Compound & Space group & Method & Remark & Formation energy from the elements [eV atom⁻¹] \\
\hline
Pd2Ni3B2 & C2/m & PBEsol & - & -0.3 \\
MgVO2 & C2/m & MS-PBEl & - & -2.3 \\
FeSbO4 & I41md & PBEsol & - & -1.4 \\
InGaB2As4 & Cm & SCAN & - & 0.0 \\
RhCo2Ir2Al5 & P4/mmm & TM & - & -0.8 \\
Hf4SnS9Se & P3m1 & SevenNet-l3i5+D3(BJ) (machine-learned potential) & - & -1.4 \\
LiNbF6 & R-3 & vdW-DF-cx & doubtful: it relaxed to a cell whose proportions differ from the given one's by over 8% & -3.3 \\
TaNbNi & P4/nmm & PBEsol & - & -0.2 \\
InAlO3 & Pm-3m & HSE06 & doubtful: it includes the strain energy of another functional's geometry & -1.9 \\
AuPd4In & Cmmm & RPA@r2SCAN & - & -0.3 \\
NaLaZr2O6 & R3 & MACE-MPA-0 (machine-learned potential) & - & -3.3 \\
RbLiGeF6 & P312 & mBEEF & doubtful: it includes the strain energy of another functional's geometry & -3.0 \\